Computed values

Calculations on HfNb3B4 in Pmm2 with r²SCAN yield a NN B–B separation of 1.87 angstrom, a shortest Nb–B bond length of 2.41 angstrom and a shortest Hf–B bond length of 2.46 angstrom.